Crystal & Symmetry & System & Method & Result \\
\hline
AlSnSbO$_{6}$ & P312, No. 149 & temperature: 300 & Boltzmann equation in r2SCAN & mean lattice thermal conductivity at 300 K by the Boltzmann equation in r2SCAN 26.42 W/(m K); lattice thermal conductivity in r2SCAN at 300 K in the worst direction 24.9 W/(m K); ratio of the best direction's lattice thermal conductivity to the worst's at 300 K by the Boltzmann equation in r2SCAN 1.18; mean width of the phonons, as a share of their frequency, at 300 K by the Boltzmann equation in r2SCAN 0.66 %; share of the lattice thermal conductivity that is tunnelling between modes at 300 K by the Boltzmann equation in r2SCAN 0.70 % \\
GaAlO$_{3}$ & R$\bar{3}$, No. 148 & temperature: 300 & Boltzmann equation in r2SCAN & mean lattice thermal conductivity at 300 K by the Boltzmann equation in r2SCAN 16.08 W/(m K); lattice thermal conductivity in r2SCAN at 300 K in the worst direction 15.3 W/(m K); ratio of the best direction's lattice thermal conductivity to the worst's at 300 K by the Boltzmann equation in r2SCAN 1.15; mean width of the phonons, as a share of their frequency, at 300 K by the Boltzmann equation in r2SCAN 1.25 %; share of the lattice thermal conductivity that is tunnelling between modes at 300 K by the Boltzmann equation in r2SCAN 2.87 % \\
spinel MgCo$_{2}$O$_{4}$ & - & temperature: 300 & Boltzmann equation in r2SCAN & mean lattice thermal conductivity at 300 K by the Boltzmann equation in r2SCAN 64.19 W/(m K); lattice thermal conductivity in its worst direction at 300 K by the Boltzmann equation in r2SCAN 64.19 W/(m K); ratio of the best direction's lattice thermal conductivity to the worst's at 300 K by the Boltzmann equation in r2SCAN 1.00; mean width of the phonons, as a share of their frequency, at 300 K by the Boltzmann equation in r2SCAN 0.39 %; share of the lattice thermal conductivity that is tunnelling between modes at 300 K by the Boltzmann equation in r2SCAN 1.68 % \\
Cs2RbAsTe3 & C2/c & temperature: 300 & Boltzmann equation in r2SCAN+rVV10 & mean lattice thermal conductivity at 300 K by the Boltzmann equation in r2SCAN 0.27 W/(m K); lattice thermal conductivity in its worst direction at 300 K by the Boltzmann equation in r2SCAN 0.23 W/(m K); ratio of the best direction's lattice thermal conductivity to the worst's at 300 K by the Boltzmann equation in r2SCAN 1.38; mean width of the phonons, as a share of their frequency, in r2SCAN with dispersion forces at 300 K 5.2 %; share of the lattice thermal conductivity that is tunnelling between modes in r2SCAN with dispersion forces at 300 K 44 % \\
AgZn$_{3}$AuO$_{5}$ & Cm, No. 8 & temperature: 300 & Boltzmann equation in r2SCAN & mean lattice thermal conductivity at 300 K by the Boltzmann equation in r2SCAN 14.26 W/(m K); lattice thermal conductivity in r2SCAN at 300 K in the worst direction 7.15 W/(m K); ratio of the lattice thermal conductivity in r2SCAN at 300 K in the best direction to that in the worst 3.4; mean width of the phonons, as a share of their frequency, in r2SCAN at 300 K 1.1 %; share of the lattice thermal conductivity that is tunnelling between modes at 300 K by the Boltzmann equation in r2SCAN 1.11 % \\
BaCdPbP$_{2}$ & R$\bar{3}$m, No. 166 & temperature: 300 & Boltzmann equation in r2SCAN+rVV10 & mean lattice thermal conductivity at 300 K by the Boltzmann equation in r2SCAN 3.57 W/(m K); lattice thermal conductivity in its worst direction at 300 K by the Boltzmann equation in r2SCAN 1.29 W/(m K); ratio of the best direction's lattice thermal conductivity to the worst's at 300 K by the Boltzmann equation in r2SCAN 3.65; mean width of the phonons, as a share of their frequency, at 300 K by the Boltzmann equation in r2SCAN 1.23 %; share of the lattice thermal conductivity that is tunnelling between modes at 300 K by the Boltzmann equation in r2SCAN 2.61 % \\
CuB4As3S2 & I-4m2 & temperature: 300 & Boltzmann equation in r2SCAN & mean lattice thermal conductivity at 300 K by the Boltzmann equation in r2SCAN 25.66 W/(m K); lattice thermal conductivity in r2SCAN at 300 K in the worst direction 11.64 W/(m K); ratio of the lattice thermal conductivity in r2SCAN at 300 K in the best direction to that in the worst 2.8; mean width of the phonons, as a share of their frequency, in r2SCAN at 300 K 0.8 %; share of the lattice thermal conductivity that is tunnelling between modes at 300 K by the Boltzmann equation in r2SCAN 0.78 % \\
AuInSiTe$_{4}$ & I$\bar{4}$, No. 82 & temperature: 300 & Boltzmann equation in r2SCAN & mean lattice thermal conductivity at 300 K by the Boltzmann equation in r2SCAN 0.89 W/(m K); lattice thermal conductivity in its worst direction at 300 K by the Boltzmann equation in r2SCAN 0.72 W/(m K); ratio of the best direction's lattice thermal conductivity to the worst's at 300 K by the Boltzmann equation in r2SCAN 1.35; mean width of the phonons, as a share of their frequency, at 300 K by the Boltzmann equation in r2SCAN 3.89 %; share of the lattice thermal conductivity that is tunnelling between modes at 300 K by the Boltzmann equation in r2SCAN 7.18 % \\
HfGeO$_{4}$ & Cmmm, No. 65 & temperature: 300, grain: 20 & Boltzmann equation in r2SCAN & mean lattice thermal conductivity at 300 K by the Boltzmann equation in r2SCAN 20.88 W/(m K); lattice thermal conductivity in its worst direction at 300 K by the Boltzmann equation in r2SCAN 16.80 W/(m K); ratio of the best direction's lattice thermal conductivity to the worst's at 300 K by the Boltzmann equation in r2SCAN 1.49; mean width of the phonons, as a share of their frequency, at 300 K by the Boltzmann equation in r2SCAN 1.90 %; share of the lattice thermal conductivity that is tunnelling between modes at 300 K by the Boltzmann equation in r2SCAN 2.00 %; mean lattice thermal conductivity in r2SCAN at 300 K in grains of 20 nm 7.4 W/(m K) \\
Au$_{3}$ScO$_{6}$ & P$\bar{1}$, No. 2 & temperature: 300 & Boltzmann equation in r2SCAN & mean lattice thermal conductivity at 300 K by the Boltzmann equation in r2SCAN 10.33 W/(m K); lattice thermal conductivity in its worst direction at 300 K by the Boltzmann equation in r2SCAN 4.37 W/(m K); ratio of the best direction's lattice thermal conductivity to the worst's at 300 K by the Boltzmann equation in r2SCAN 3.53; mean width of the phonons, as a share of their frequency, at 300 K by the Boltzmann equation in r2SCAN 1.42 %; share of the lattice thermal conductivity that is tunnelling between modes at 300 K by the Boltzmann equation in r2SCAN 2.21 % \\
CdGe7Te8 & R3m & temperature: 300 & Boltzmann equation in r2SCAN+rVV10 & mean lattice thermal conductivity at 300 K by the Boltzmann equation in r2SCAN 1.20 W/(m K); lattice thermal conductivity in its worst direction at 300 K by the Boltzmann equation in r2SCAN 0.94 W/(m K); ratio of the best direction's lattice thermal conductivity to the worst's at 300 K by the Boltzmann equation in r2SCAN 1.42; mean width of the phonons, as a share of their frequency, at 300 K by the Boltzmann equation in r2SCAN 2.70 % \\
CaPt$_{3}$O$_{6}$ & Cmmm, No. 65 & temperature: 300 & Boltzmann equation in r2SCAN & mean lattice thermal conductivity at 300 K by the Boltzmann equation in r2SCAN 42.76 W/(m K); lattice thermal conductivity in its worst direction at 300 K by the Boltzmann equation in r2SCAN 35.47 W/(m K); ratio of the best direction's lattice thermal conductivity to the worst's at 300 K by the Boltzmann equation in r2SCAN 1.42; mean width of the phonons, as a share of their frequency, at 300 K by the Boltzmann equation in r2SCAN 0.58 %; share of the lattice thermal conductivity that is tunnelling between modes at 300 K by the Boltzmann equation in r2SCAN 0.37 % \\
AgAuGaAlTe$_{4}$ & I$\bar{4}$, No. 82 & temperature: 300 & Boltzmann equation in r2SCAN & mean lattice thermal conductivity at 300 K by the Boltzmann equation in r2SCAN 0.44 W/(m K); lattice thermal conductivity in its worst direction at 300 K by the Boltzmann equation in r2SCAN 0.36 W/(m K); ratio of the best direction's lattice thermal conductivity to the worst's at 300 K by the Boltzmann equation in r2SCAN 1.32; mean width of the phonons, as a share of their frequency, at 300 K by the Boltzmann equation in r2SCAN 7.82 %; share of the lattice thermal conductivity that is tunnelling between modes at 300 K by the Boltzmann equation in r2SCAN 23.47 % \\
Ca$_{3}$N$_{2}$ & C2/m, No. 12 & temperature: 300 & Boltzmann equation in r2SCAN & mean lattice thermal conductivity at 300 K by the Boltzmann equation in r2SCAN 2.97 W/(m K); lattice thermal conductivity in its worst direction at 300 K by the Boltzmann equation in r2SCAN 2.33 W/(m K); ratio of the best direction's lattice thermal conductivity to the worst's at 300 K by the Boltzmann equation in r2SCAN 1.53; mean width of the phonons, as a share of their frequency, in r2SCAN at 300 K 4.2 %; share of the lattice thermal conductivity that is tunnelling between modes in r2SCAN at 300 K 24 % \\
NaMoO$_{2}$ & P$\bar{1}$, No. 2 & temperature: 300 & Boltzmann equation in r2SCAN & mean lattice thermal conductivity at 300 K by the Boltzmann equation in r2SCAN 13.08 W/(m K); lattice thermal conductivity in its worst direction at 300 K by the Boltzmann equation in r2SCAN 7.11 W/(m K); ratio of the best direction's lattice thermal conductivity to the worst's at 300 K by the Boltzmann equation in r2SCAN 2.47; mean width of the phonons, as a share of their frequency, at 300 K by the Boltzmann equation in r2SCAN 1.05 %; share of the lattice thermal conductivity that is tunnelling between modes at 300 K by the Boltzmann equation in r2SCAN 2.68 % \\
ordered Ta$_{1.25}$Nb$_{0.75}$O$_{3}$ & R3, No. 146 & temperature: 300, grain: 50 & Boltzmann equation in r2SCAN & mean lattice thermal conductivity at 300 K by the Boltzmann equation in r2SCAN 12.96 W/(m K); lattice thermal conductivity in its worst direction at 300 K by the Boltzmann equation in r2SCAN 12.25 W/(m K); ratio of the best direction's lattice thermal conductivity to the worst's at 300 K by the Boltzmann equation in r2SCAN 1.17; mean width of the phonons, as a share of their frequency, at 300 K by the Boltzmann equation in r2SCAN 0.78 %; share of the lattice thermal conductivity that is tunnelling between modes at 300 K by the Boltzmann equation in r2SCAN 1.28 %; mean lattice thermal conductivity in r2SCAN at 300 K in grains of 50 nm 4 W/(m K) \\